We ran transition-state theory on optB88-vdW//r²SCAN+rVV10 on the reaction O-H* + MoCl5 → O-MoCl4* + HCl at a full inhibitor layer of pinacolborane (bound by HBpin + H* → BC6H12O2* + H2; 2.8 per nm²) on a-SiO2 with a surface OH coverage of 4.1 per nm² (1.45 nm² cell, gas at 10 Pa) (remark: not checked against measurements; one patch of a glass that a learned potential made; the reference layer relaxed to a lower form; the slab has a lower form; with estimated vibrations) and found that its log10 of the rate constant from the adsorbed state in s⁻¹ at 400 °C is -5.5.